When Bi on Ta's site in amorphous Ta50N32O18 (mean over sites) is calculated with RPBE on r²SCAN geometries (remark: not checked against measurements; a learned potential made the glass; some hops end in hardly any well; some hops differ from the host atom's; only 2 sites gave a value; sites were chosen for an easy hop of the host's atom), the activation energy of the vacancy hop relative to Ta's own (barrier difference less binding) is -0.98 eV.